DFT results

r2SCAN run on sinoite (Si2ON2), As substitutional on O (AsO) finished: distance between As and its nearest neighbor Si in the -1 charge state = 2.20 Å, Δr(As) from the lattice site, q = -1 = 1.02 Å
HSE06 run on β-Si3N4, As substitutional on N (AsN), 6h site, CN = 3 (Si), d_avg = 1.74 Å (remark: this charge state isn't settled) finished: distance between As and its nearest neighbor Si in the -4 charge state = 2.36 Å, Δr(As) from the lattice site, q = -4 = 2.05 Å
DD-RSH-CAM run on HfSiO4 (space group I4_1/amd, tetragonal), As substitutional on O (AsO) finished: distance between As and its nearest neighbor Si in the 0 charge state = 2.11 Å, Δr(As) from the lattice site, q = 0 = 0.25 Å, distance between As and its nearest neighbor Si in the -1 charge state = 2.08 Å, Δr(As) from the lattice site, q = -1 = 0.61 Å
DD-RSH-CAM run on diamond cubic Si, As in an interstitial position (As_i) finished: distance between As and its nearest neighbor Si in the +1 charge state = 2.35 Å, distance between As and its nearest neighbor Si in the 0 charge state = 2.28 Å, distance between As and its nearest neighbor Si in the -1 charge state = 2.22 Å